Calculated properties

r2SCAN+rVV10 run on germanium (100) surface in the 2×1 reconstruction with one fluorine atom at each end of every dimer, etch step Br2(g) → Br (on a further Ge and a further Ge) + Br (on the site's own Ge), with the surface's Ge-Ge parted, and Ge-F formed (the first reaction of Br2 near the Ge-Ge back bond of (*Ge)2GeF2; once the site has reacted with 1 F2), 1.28 nm² cell finished: change in outward dipole moment per cell from the initial surface to the transition state = 0.03 e Å, change in surface-normal dipole per cell with products adsorbed vs. the pre-reaction surface (outward positive) = 0.21 e Å
r2SCAN+rVV10 run on β-Si3N4(0001) with 6.0 × 10¹⁴ F/cm² and 6.0 × 10¹⁴ NH/cm², etch step (*N)2(*NH)SiF + HCl(g) → (*N)(*NH)SiClF + *NH (HCl breaking the Si-N back bond (to *N)), 1.50 nm² cell (remark: the saddle covers only a later part of the step) finished: change in outward dipole moment per cell from the initial surface to the transition state = -0.06 e Å
r2SCAN+rVV10 run on H-terminated Si(111) (one H per surface Si atom), etch step H(g) → H (on the site's neighbour Si), with none of the surface's bonds parted (the first reaction of H• near the Ge-Si back bond of (*Si)GeH2(OH)), 1.15 nm² cell finished: change in surface-normal dipole per cell with products adsorbed vs. the pre-reaction surface (outward positive) = 0.06 e Å
r2SCAN+rVV10 run on fully dehydroxylated α-quartz SiO2(0001) surface terminated by siloxane bridges, reaction ZrCl4 → ZrCl3* + Cl* (dissociative adsorption), 1.44 nm² cell (remark: another bond may react more easily; may be largely strain) finished: outward dipole moment change of the cell, from the pre-step surface to the adsorbed products = -0.56 e Å